First-principles data

ωB97M-V/SMD//B3LYP-D4 run on aqueous cleavage of the Si-O bond of Si(CH3)2(OSi(CH3)3)-OSi(CH3)3 by OH⁻, 1 M etchant, 3 more waters treated explicitly, associative channel (remark: this method missed its lab check; the change with temperature is unreliable) finished: Δ‡G at 80 °C (greatest increase from the reactants or any preceding local minimum) = 99.4 kJ/mol, decadic logarithm of the Eyring–Polanyi rate per bond in s⁻¹ at 80 °C with etchant at 1 mol dm⁻³ = -1.8
r2SCAN run on BN (space group F-43m), H interstitial at the (111) coherent twin boundary, rotation twin, q = +1 (remark: not checked against measurements) finished: minimum segregation energy over sites in the planar fault, for the side of the polar fault on which the defect has the lower energy, negative if bound to the fault = -0.062 eV, dopant segregation energy at the most favorable site near the fault, taken from the side of the polar fault with the lower dopant energy, negative values meaning segregation is favored = -0.075 eV
transition-state theory on rev-vdW-DF2//r²SCAN+rVV10 run on Cl-passivated Si(001)-(2×1) with +3.0% biaxial in-plane strain, reaction H2(g) + Cl* → H* + HCl(g) (exchange with a surface group; the two bonds swap partners) at a surface Si atom, surface supercell of 2.51 nm² (remark: not checked against measurements) finished: lg(r/s⁻¹) per free surface site, gas → TS, 1 Torr, 400 °C = -9.4, lg(r/s⁻¹) per free surface site, gas → TS, 1 Torr, 600 °C = -6.3, lg(r/s⁻¹) per free surface site, gas → TS, 1 Torr, 800 °C = -4.3, lg(r/s⁻¹) per free surface site, gas → TS, 1 Torr, 1000 °C = -2.9
scalar-relativistic r²SCAN run on single gas-phase pair of neutral He and Ti atoms, lowest-lying state found, classical elastic scattering, repulsive part of the interaction, vs. relative kinetic energy (remark: not checked against measurements) finished: momentum-transport cross section for collisions at 100 eV = 1.25 Å², momentum-transport cross section for collisions at 300 eV = 0.576 Å², momentum-transport cross section for collisions at 1000 eV = 0.215 Å², momentum-transport cross section for collisions at 3000 eV = 0.0674 Å²
HSE06 on r²SCAN geometries run on amorphous phase of In-Ga-Zn-O with 2:1:1 cation stoichiometry, O atom (bonded to 3 In; 2.65 Å from the defect) at interstitial H (charge -1; as a hydroxyl; nearest metals Ga at 2.3 Å, Zn at 2.5 Å, In at 2.7 Å, In at 2.8 Å and Zn at 2.8 Å) (remark: such values missed their lab check; a learned potential made the glass; it may ionize in a larger cell; metals trap two of the electrons, and in HSE06 such forms are almost never as stable as charge +1; includes a lasting rearrangement of the glass) finished: ¹⁷O quadrupole coupling C_Q (eQV_zz/h) = 4.86 MHz
LC-ωPBE-D3(BJ)/SMD//B3LYP-D4 run on aqueous cleavage of the Si-O bond of Si(CH=CH2)(OH)2-OSiH3 (a cluster model of a low-k film or a silane's monolayer) by F⁻, 1 M etchant, 3 more waters treated explicitly, associative channel (remark: this method missed its lab check; the change with temperature is unreliable) finished: decadic logarithm of the Eyring–Polanyi rate per bond in s⁻¹ at 80 °C with etchant at 1 mol dm⁻³ = 0.7
r2SCAN run on dangling bond of Si3≡Si• type near the Si(001)/HfSiO₄ interface, 0.5 Å into the Si from interface 2, the lower (001) face of Si against HfSiO4, total charge 0, reaction: Si• + H2 → Si-H + H (remark: one path at one site in one model; the released atom ends up bonded, not free; an end point may not be fully relaxed; the same calculation in HSE06 missed its lab check) finished: energy of the initial state with respect to the neutral dangling bond plus free H₂ = 0.08 eV, asymptotic reaction energy (separated reactants to separated products) = 1.20 eV
r²SCAN+rVV10 run on α-AlF₃(11-20), ligand transfer F* + Sn(acac)2 → acac* + SnF(acac), which hands acac to a top Al atom (originally bonded to 5 F), cell area 1.39 nm² finished: d(O–Al) of the new bond in the product = 1.80 angstrom
r²SCAN+rVV10 run on Nd-substituted wurtzite AlN (33.3% cation-site substitution), σ = 0, monodomain, single SQS configuration, Al₃₂Nd₁₆N₄₈ (remark: not checked against measurements) finished: e33 = 1.46 C/m², e31 = -0.80 C/m², e15 = -0.63 C/m², piezoelectric stress constant e31,f of a clamped thin film = -1.46 C/m²
HSE06 ΔSCF on r²SCAN geometries run on GaN, N-on-Ga antisite defect (N_Ga), charge 0, atom: Ga with 4 N at 1.84 to 1.97 Å, 3.4 Å from the defect (remark: such values missed their lab check, which had only other elements) finished: E_B(Ga 2p) − E_B(Ga 2p, perfect crystal) = -0.60 eV
r2SCAN run on O interstitial at the Σ11 (113)/[1-10] symmetric tilt GB in NiSi₂ (fluorite structure), 1 solute atom per 0.72 nm² (remark: not checked against measurements) finished: Rice-Wang change in work of separation per solute atom, solute at its most stable site on either fracture surface (negative if embrittling) = -0.56 eV, change in ideal work of separation per area, solute in its most stable free-surface site on either side = -0.12 J m⁻², free surface segregation energy E_seg (bulk NiSi₂ interstitial reference, solute in its lowest-energy site on either fracture surface, exothermic negative) = -2.32 eV
HSE06 on r²SCAN geometries run on amorphous In-Ga-Zn oxide (In:Ga:Zn = 5:1:3), In atom (neighbours O at 2.07, 2.16, 2.19, 2.27 and 2.32 Å; nearest metal Zn at 2.94 Å; 1.99 Å from the defect) at an O vacancy (charge +1; the missing O was bonded to 4 In; nearest metals In at 2.0 Å, In at 2.0 Å, In at 2.3 Å, In at 3.6 Å and In at 3.7 Å) (remark: a learned potential made the glass; it may ionize in a larger cell; this form is never the stable one in HSE06) finished: s-channel spin population in the atom's projector augmented-wave sphere = 0.046 electrons, p contribution to the atom's net spin in its projector augmented-wave (PAW) sphere = 0.031 electrons, d-projected spin population within the atomic PAW sphere = 0.007 electrons
B3LYP-D4/C-PCM run on the aqueous cleavage of the Si-Si bond of SiH-Si across the dimer of a nine-atom cage cut from Si(100) and capped with H (a cluster model of silicon) by F⁻, 3 further explicit waters, etchant at 1 mol/L, associative path (remark: this method missed its lab check) finished: free energy rise between the two structures that determine the ωB97M-V barrier (25 °C) = 100.9 kJ/mol
r²SCAN+rVV10 on rescaled r²SCAN geometries run on Ta (space group Im-3m), interstitial C atom (Cᵢ), C at the most stable site, with 6 Ta neighbors, diamond reference (remark: the same calculation in r2SCAN missed its lab check on heats of solution) finished: dissolution energy neglecting zero-point vibrations = -1.24 eV
r²SCAN+rVV10 run on bare copper(111), tricarbonyl(trimethylenemethane)ruthenium adsorbed on a full inhibitor layer of methanesulfonic acid (bound by MeSO3H → CH3SO3* + ½ H2; 5.4 per nm²), less one molecule per cell,, supercell area of 1.48 nm² (remark: not checked against measurements; the reference layer relaxed to a lower form) finished: molecular ΔE_ads (negative for binding) = -0.63 eV
HSE06-D3(BJ)//r²SCAN+rVV10 with a ωB97M-V cluster correction run on α-quartz SiO2(0001) with 9.7 geminal silanols per nm², etch step (*O)2SiF2 + CH2F2(g) → (*O)SiF3 + *OCH2F (CH2F2 breaking the Si-O back bond), 1.44 nm² cell (remark: r2SCAN+rVV10 missed its lab check on barriers; a lower path may exist) finished: E(TS) − E(adsorbed reactants) = 3.25 eV, transition-state energy relative to the separated reactants = 2.93 eV, E_a (reverse) = 1.47 eV
r2SCAN run on Sc+Ta co-substituted ZrO₂ with the tetragonal P42/nmc structure (cation-site fractions: 6.25% Sc, 6.25% Ta), zero pressure, one Zr₂₈Sc₂Ta₂O₆₄ SQS (remark: not checked against measurements) finished: shortest cell edge in the pseudocubic setting = 5.082 angstrom, length of the middle pseudocubic axis = 5.083 angstrom, max(a_pc, b_pc, c_pc) = 5.225 angstrom
RPBE//rev-vdW-DF2 run on CH₂N(ads) → CH₂(ads) + N(ads) on Al-terminated Al₃Ta(110) finished: activation barrier relative to the adsorbed reactant = 1.23 eV
DD-PBE0 run on interstitial hydrogen in amorphous indium zinc oxide (In:Zn = 1:5), structure 5, 150 atoms per cell (remark: a learned potential made the glass; not checked against measurements) finished: (+1/-1) transition level below the conduction band minimum (most stable site for each charge state, hydride only for charge -1) = -0.57 eV, depth of the thermodynamic transition level ε(+1/-1) below the CBM, using the most stable site for each charge = -0.44 eV
PBEsol run on Al₃Hf (space group I4/mmm), C incorporated on the Al sublattice (C_Al), Al on 2b sites, Al3Ti prototype (D0_22) (remark: not checked against measurements) finished: ΔE_f relative to the most stable C site (Al-rich limit set by E_f = 0 for a native defect) = 1.50 eV, ΔE_f relative to the most stable C site (Hf-rich limit set by E_f = 0 for a native defect) = 0.77 eV, defect formation energy relative to the lowest-energy C site, with chemical potentials halfway between their extremes = 1.14 eV
LAK on r²SCAN geometries run on Ti-substituted InGaZnO₄ (R3m, 25% of the In sublattice, 3.1×10²¹ cm⁻³), host crystal with unmixed Ga and Zn layers at its undoped r2SCAN lattice constants, regularly spaced neutral dopants, without spin-orbit effects (remark: not checked against measurements; dopant states pin the Fermi level, so the carrier count is an estimate) finished: mean energy of the second-lowest majority-spin Ti d level in the conduction band (above the valence band edge) = 3.73 eV, bottom of the second-lowest majority-spin Ti d level in the conduction band (above the valence band edge) = 3.55 eV, top of the second-lowest majority-spin Ti d level in the conduction band (above the valence band edge) = 3.83 eV, filling of the second-lowest majority-spin Ti d level in the conduction band = 0.0 %, share on Ti of the second-lowest majority-spin Ti d level in the conduction band = 81 %
one-shot HSE06 on r²SCAN+rVV10 orbitals and geometries run on a free-standing (111) film of 3 cation layers cut from polar orthorhombic (Pca21) Hf0.5Zr0.5O2, polar axis c, Hf and Zr in alternate planes, with 4 H2O taken up on each face per 45 Å² cell (remark: the same calculation in r2SCAN+rVV10 missed its lab check; includes the effect of the field from its faces' net charge) finished: adsorption energy per H₂O relative to the bare film (negative if favorable) = -0.984 eV
r²SCAN+rVV10 run on initially clean Ni(100) after adsorption of 16.7 N atoms per nm², cell area 0.96 nm² (remark: a rebuilt layer, which a real surface needn't reach; its electronic state is in doubt; this method missed its lab check on level shifts) finished: φ = 5.17 eV, modification-induced work function change, ΔΦ = 0.12 eV
TASK on r²SCAN geometries run on In₂O₃ (Ia-3) doped with titanium to 9.5×10²⁰ cm⁻³ (3.12% of the indium sites), dopants: neutral and periodic, site neighbors: 6 O, lattice: undoped r2SCAN, site symmetry: 2, SOC: off (remark: the same calculation in HSE06 missed its lab check; another form is close in energy, and other methods may prefer it) finished: calculated shift in band-gap energy when the undoped host is given as many electrons, balanced by a uniform positive background charge = -0.053 eV, absorption-edge blueshift for the pristine host with as many added electrons and a uniform compensating background = 1.084 eV, optical mass of the pristine host at the same free-electron density with compensating jellium = 0.395 m₀, bare plasma frequency ω_p of the dopant-free host with equally many electrons in jellium = 1.83 eV